Crystal  Space group  Theory  Calculated band gap [eV]  measured
cubic AgEuFr2F6  Fm-3m, cubic  HSE06  2.8  -
monoclinic Cu3Sc2Se6O18  P21/c, monoclinic  HSE06  3.4  -
CaIr2O6  P-31m  HSE06  1.5  -
triclinic SnSr4N4  P-1, triclinic  HSE06  1.6  -
trigonal Cr2SbTe6  P-31m, trigonal  HSE06  0.0  -
monoclinic Rb8O3Cl2  C2/m, monoclinic  HSE06  1.9  -
hexagonal EuBa6Cl2F12  P-6, hexagonal  HSE06  3.3  -
cubic europium(II,III) sulfide  I-43d, cubic  HSE06  0.0  optical gap 1.7 eV (Th3P4 type, optical absorption edge)
tetragonal Hg2AgSrF8  I-4m2, tetragonal  HSE06  1.7  -
monoclinic PtCu2F6  C2/c, monoclinic  HSE06  0.1  -
rhombohedral InAu2Ba  R-3m, rhombohedral  r²SCAN  0.0  -
monoclinic OsRbO4F  C2/m, monoclinic  HSE06  4.2  -